tetragonal BaLiAgGeSe4 (I-4) was studied in GGA-PBE (remark: doubtful: it includes the strain energy of another functional's geometry), where its excess enthalpy over a mechanical mixture of I222 BaAg2GeSe4 and I222 BaLi2GeSe4 equals 5.121 meV per atom.